Computed values

LaZnSn [P6_3/mmc]
functional: r2SCAN meta-GGA
absorption cross section per unit volume of a small sphere in water from 400 to 700 nm: 14 μm²/μm³
absorption cross section per unit volume of a small sphere in water from 700 to 1350 nm: 3.3 μm²/μm³